Simulation summary

PBEsol gives the (100) facet of TiWSi₄ (C2/m, No. 12) (13.6 Å thick film) a theoretical band-gap energy of 0.00 eV.
HSE06 gives platinum-site palladium (Pd(Pt)) (site 1 of 2) in Ni3Ti-type TiPt₃ (on 1 of 24 sublattice sites) an average DOS within approximately ±0.4 eV of the Fermi level of 0.239 states/eV per atom.
PBEsol predicts that tin-site arsenic (As(Sn)) (next to 2 Ge and 2 Sn) in Si₂GeSn (Pmm2, No. 25) (on 1 of 8 sublattice sites) has an average DOS within approximately ±0.4 eV of the Fermi level of 0.174 states/eV per atom.
HSE06 gives neutral zinc on the gold site (Zn(Au)) (site 2 of 6) in SrAu₁₀Zn₂ (P-1, No. 2) (calculated in a cell of 26 atoms) an average DOS within approximately ±0.4 eV of the Fermi level of 0.242 states/eV per atom.
r2SCAN-L predicts that KAgCO₃ (Pcca, No. 54) (remark: doubtful: it includes the strain energy of another functional's geometry) has an enthalpy of formation of -1.39 eV atom⁻¹.
r2SCAN+SOC gives the (100) surface of YAgS2 (P2/m) (6.5 Å film) an electron affinity χ of 2.75 eV.
PBEsol gives platinum-site cobalt (Co(Pt)) (site 3 of 5) in RuPt₁₂Pd₃ (P4/mmm, No. 123) (on 1 of 24 sublattice sites) (remark: doubtful) a total magnetization of the cell of 3.645 Bohr magnetons.
LDA predicts that the (101) facet of Cr₃Mn₄ (I4/mmm, No. 139) (8.2 Å thick film) has an average DOS within approximately ±0.2 eV of the Fermi level of 1.371 states/eV per atom.